| Crystal | Space group | Case | Method | Formation energy [eV] |
|---|---|---|---|---|
| tetragonal VRh2Ga | P4/mmm | neutral antisite vanadium on the Ga sublattice, 32 atoms per supercell, pure elements as reference | r²SCAN | 0.72 |